First-principles data

| crystal | space group | case | method | share of the lattice thermal conductivity that is tunnelling between modes at 300 K by the Boltzmann equation in r2SCAN, with one element's mass changed [%] | share of the heat-carrying phonons' scattering that is by four-phonon collisions at 300 K by the Boltzmann equation in r2SCAN, with one element's mass changed [%] | free path beyond which half of the heat is carried at 300 K by the Boltzmann equation in r2SCAN, with one element's mass changed [nm] | lattice thermal conductivity along a at 300 K by the Boltzmann equation in r2SCAN, with one element's mass changed [W/(m K)] | lattice thermal conductivity along b at 300 K by the Boltzmann equation in r2SCAN, with one element's mass changed [W/(m K)] | lattice thermal conductivity along c at 300 K by the Boltzmann equation in r2SCAN, with one element's mass changed [W/(m K)] |
|---|---|---|---|---|---|---|---|---|---|
| NaSb3O4Cl2 | Amm2, no. 38 | temperature: 300, mass of: Cl, mass: 127.0 | Boltzmann equation in r2SCAN+rVV10, with Cl's mass set to 127 | 12.23 | 14.2 | 11.4 | 3.12 | 3.05 | 1.28 |
| chalcopyrite silver aluminium telluride | - | temperature: 300, grain: 20, mass of: Ag, mass: 6.9 | Boltzmann equation in r2SCAN, with Ag's mass set to 6.9 | 2.46 | 19.1 | 57.4 | 4.30 | 4.30 | 4.00 |
| AlSiCN | Pmn21 | temperature: 300, mass of: Si, mass: 73.0 | Boltzmann equation in r2SCAN, with Si's mass set to 73 | 0.03 | 1.4 | 542.4 | 234.79 | 160.26 | 183.08 |
| AlSe | R3m | temperature: 300, mass of: Al, mass: 69.7 | Boltzmann equation in r2SCAN+rVV10, with Al's mass set to 69.7 | 0.16 | 10.0 | 100.4 | 26.01 | 26.01 | 1.69 |
| Ca2NdNbO6 (calcium neodymium niobium oxide) | Pc, no. 7 | temperature: 300, mass of: Nd, mass: 40.0 | Boltzmann equation in r2SCAN, with Nd's mass set to 40 | 40.50 | 21.7 | 15.0 | 2.16 | 1.99 | 2.17 |
| LiMg2InTe4 | I-42m | temperature: 300, mass of: Mg, mass: 112.4 | Boltzmann equation in r2SCAN+rVV10, with Mg's mass set to 112.4 | 1.29 | 20.6 | 152.8 | 4.48 | 4.48 | 5.10 |
| Ba3(BO3)P | P6_3/mmc, no. 194 | temperature: 300, mass of: P, mass: 121.8 | Boltzmann equation in r2SCAN+rVV10, with P's mass set to 121.8 | 8.42 | 12.1 | 14.4 | 1.82 | 1.82 | 1.41 |